Computed values

Formula; Case; Method; Remark; Result
gas-phase dissociative electron attachment e⁻ + B(NMe2) → B + NMe2⁻; -; r2SCAN-D4//ωB97X-D3(BJ); not checked against measurements; reaction threshold energy from thermochemistry at 0 K 4.57 eV
OH-terminated α-cristobalite SiO₂(101) bearing 4.9 single Si–OH groups per square nanometer; "O atom (in C2H8AlHfO3; bonded to H and Hf; accepting an H bond from O) of the adsorbed product of the step Hf-O-H* + AlMe3 → Hf-O-AlMe2* + CH4 (earlier: HfCl4 binds at O-H and loses Cl as HCl, then H2O replaces the grafted group's Cl with OH, releasing HCl (three times)), at a coverage of 0.61/nm²"; r2SCAN ΔSCF on r2SCAN+rVV10 geometries; "its lab check passed, but had no case like this; the product may have lower forms"; "BE(O 1s) relative to E_vac of the surface prior to adsorption (single-line experimental calibration) 537.94 eV; ΔE_B(O 1s) relative to the substrate line -0.03 eV; O 1s initial-state shift vs. the substrate line 0.02 eV; final-state component of the O 1s CLS (referenced to the substrate line) -0.05 eV"